Formula & System & Functional & Remark & Result \\
\hline
first transition state in the aqueous oxidation of the Ge-Ge bond of GeH2F-GeH3 (a cluster model of germanium) by HO2⁻ & 3 further explicit waters, etchant at 1 mol/L, multistep oxidation; at this point: Ge-O forms and 2 H transfers & B3LYP-D4/C-PCM & - & d(Ge–Ge) for the bond to the leaving group 2.434 Å; magnitude of the unstable-mode frequency 758 cm^-1; r(Ge–O, forming) 2.501 Å; bond angle between the attacking and departing groups 86 deg \\
aqueous cleavage of the Si-O bond of Si(CH2Cl)(OH)2-OSiH3 (a cluster model of a low-k film or a silane's monolayer) by water & 3 further explicit waters, in pure water, associative path & r2SCAN-D4/SMD//B3LYP-D4 & this method missed its lab check & free energy of the pre-reaction complex with respect to the isolated reactants at 25 °C 5.6 kJ mol⁻¹; ΔG of the first intermediate (adduct) vs. separated reactants at 25 °C 76.7 kJ mol⁻¹; relative free energy at 25 °C of the adduct formed as the second intermediate, with the sum of the isolated reactants set to zero 71.7 kJ mol⁻¹; ΔG of the product complex vs. separated reactants (25 °C) 19.5 kJ mol⁻¹ \\
Σ67 (337)[1-10] symmetric tilt grain boundary in fcc Au & - & PBEsol + Landauer transport & the same calculation in r2SCAN missed its lab check; a lower structure may exist; may depend on the cell's size; the boundary changed form in its last relaxation & RA product 0.114 fΩ m²; mean electron reflection probability 9.01 %; area-normalised Landauer conductance, G/A 0.7924 ×10¹⁵ S/m² \\
non-crystalline In-Ga oxide of metal composition In:Ga = 1:5 & H atom (neighbours Ga at 1.57 Å (which has 3 O), In at 2.10 Å (5 O); nearest O at 2.56 and 2.56 Å) at an O vacancy holding one H (charge 0; as H on metal; the missing O was bonded to 1 In and 2 Ga; nearest metals Ga at 1.8 Å, In at 2.1 Å, Ga at 2.7 Å, Ga at 3.5 Å and Ga at 3.6 Å) & DFT-r2SCAN & not checked against measurements; a learned potential made the glass; it may ionize in a larger cell; this form is never the stable one in HSE06 & isotropic ¹H HFCC 14.9 MHz; weakest principal hyperfine coupling to the hydrogen-1 nucleus 13.9 MHz; ¹H HFCC (intermediate-magnitude principal component) 14.2 MHz; ¹H HFCC (largest-magnitude principal component) 16.6 MHz \\
a-InGaZnO$_{4}$ model prepared by cooling at 270 K/ps & O atom (bonded to 2 In and 2 Zn; 3.64 Å from the defect) at interstitial H (charge +1; as a hydroxyl; nearest metals In at 2.6 Å, In at 2.7 Å, In at 2.8 Å, Ga at 2.8 Å and Zn at 2.9 Å) & LAK on r2SCAN geometries & such values missed their lab check; a learned potential made the glass; includes a lasting rearrangement of the glass & ¹⁷O NMR quadrupolar coupling parameter C_Q 2.98 MHz \\
O-vacancy defect near the interface of an amorphous Al$_{2}$O$_{3}$ film on amorphous InGaZn$_{4}$O$_{7}$ & 0.2 Å into the amorphous InGaZn4O7 from interface 2, at a site bonded to 1 Al + 1 In + 1 Zn & TASK & one site in one model; a metastable level in HSE06; the glass itself may hold the carrier; a lower structure may be missing; the same calculation in HSE06 missed its lab check & Fermi level above the amorphous InGaZn$_{4}$O$_{7}$ VBM at which charge states +2 and +1 have equal formation energy 2.02 eV \\
amorphous In-Ga-Zn oxide (In:Ga:Zn = 10:1:1) & O atom (bonded to 4 In; 3.56 Å from the defect) at an O vacancy holding one H (charge +1; as H on metal; the missing O was bonded to 4 In; nearest metals In at 2.2 Å, In at 2.2 Å, In at 2.5 Å, In at 3.1 Å and Zn at 3.4 Å) & DFT-r2SCAN & such values missed their lab check; a learned potential made the glass; the sign means little, as η is near 1 & ¹⁷O NMR quadrupolar coupling parameter C_Q 2.16 MHz; electric field gradient asymmetry parameter 0.97 \\
gaseous Fe(CO)(NO) & name: carbonyl(nitrosyl)iron & CCSD(T)//ωB97X-D3(BJ) & not checked against measurements & vertical ionisation energy (VIE) 7.48 eV; vertical first electron affinity 1.05 eV; EA_ad 1.32 eV; vertical electron detachment energy of the anion 2.08 eV \\